Simulation summary

At the PBEsol level, a neutral tin-site vacancy (next to 8 Ag and 4 Cu) in NiAg₅Cu₆Sn₄ in #6 (cell size N_atoms = 32) shows a density of states within about 0.4 eV of the Fermi energy of 0.347 states/eV per atom.
According to r²SCAN+D3(BJ)-ATM, a (010) slab of Y₃Sc₂InN₆ in #65 (14.2 Å thick film) has a CBM depth below vacuum of 2.76 eV.
According to PET-MAD-S 1.6 (machine-learned potential), LaSc₂Ga₄ in #71 has an isotropic shear modulus μ (Hill approximation) of 46.18 GPa, a Young's modulus E in the Hill approximation of 112.6 GPa, a Poisson's ratio (Voigt–Reuss–Hill average) of 0.220, a longitudinal sound speed in the polycrystalline material of 4.810 km s⁻¹, a transverse elastic wave velocity in the polycrystal of 2.884 km s⁻¹ and a θD^el of 340.6 K.
At the HSE06 level, a neutral silicon-on-rhodium antisite defect (5-fold site) in MgRh₆Si₄ in #187 (33-atom supercell, elemental reference states) (remark: doubtful: it includes the strain energy of another functional's geometry) shows an E_f of 1.55 eV.